First-principles data

Within r²SCAN, PtAl2 (Fm-3m) (fluorite-type structure, under a constant hydrostatic tension of 2 GPa, in shear on (001) along [110], other stresses relaxed, stress and strain counted from the hydrostatic state) is found to have an enthalpy per atom relative to the unsheared state at a shear strain of 1.4% of 0.5 meV per atom, an enthalpy per atom relative to the unsheared state at a shear strain of 3.5% of 3.3 meV per atom, an enthalpy per atom relative to the unsheared state at a shear strain of 7% of 12.8 meV per atom and an enthalpy per atom relative to the unsheared state at a shear strain of 10.5% of 29.1 meV per atom.
the reaction RuCl* + H* → Ru* + HCl* on Al/Ru-terminated RuAl(110) was studied in optB88-vdW//rev-vdW-DF2 (remark: this method puts whole depositions too far uphill), where its reaction energy for separately adsorbed reactants and products equals 1.90 eV.
A surface Si atom (bonded to 3 Si, and to Zr of the adsorbate; 0.2 Å above the adsorbate-free surface's top heavy atom) beside the adsorbed product of the step Si-H* + ZrCp(NMe2)3 → Si-Zr(C5H5)(NMe2)2* + HNMe2 on H-terminated Si(100)-(2×1) (one H per dimer atom) (adsorbed at an areal density of 0.85/nm²) was studied in r2SCAN on r2SCAN+rVV10 geometries (remark: the product may have lower forms), where its ground-state QTAIM charge of Si equals -0.15 e and its final-state partial charge on Si from Bader analysis, including the charge of the core hole equals -1.30 e.
the reaction Ti(C6H6)2* → Ti(cyclo[CCHCHCHCHCH])(C6H6)* + H* on Si-terminated C54-TiSi2(111) precovered with 8.8 Cl per nm² (1.82 nm² cell) was studied in harmonic transition-state theory on rev-vdW-DF2 (remark: this method missed its lab check on clean surfaces' barriers; the layer has a lower arrangement that the search missed; the barrier may be far too high, as the path may not begin at the reactant's lowest pose; the surface itself rearranges; the layer rearranges into a higher form than its reference, and a lower one may exist; may include a further rebuilding of the surface; any barrier to entering the layer is left out; only an estimate, as no saddle converged; may be too fast, as any rise to the separated fragments isn't counted), where its log10(reaction probability per collision from the gas) at 300 °C, site blocking by the layer ignored equals -2.1.